{"formula": "Cu4NCl", "sg": "P-43m", "xc": "SevenNet-l3i5 (machine-learned potential)", "softest optical mode frequency at q = 0 (negative if unstable) [1/cm]": -37.65}
{"formula": "TiZrBa₂O₆", "sg": "Fm3̄m, cubic", "xc": "DFT (PBEsol)", "softest optical mode frequency at q = 0 (negative if unstable) [1/cm]": 119.2, "orientationally averaged electronic relative permittivity ε_r,∞": 5.700, "directionally averaged long-wavelength refractive index": 2.388, "Δn (n_e − n_o)": 0.000}
{"formula": "cadmoselite (CdSe)", "case": "+1% uniaxial strain parallel to [0001]", "xc": "DFT (PBE)", "softest optical mode frequency at q = 0 (negative if unstable) [1/cm]": 34.96}
{"formula": "Hf₃P₂S₃", "sg": "P6̄2m, hexagonal", "xc": "SevenNet-l3i5 (machine-learned potential)", "softest optical mode frequency at q = 0 (negative if unstable) [1/cm]": 20.44}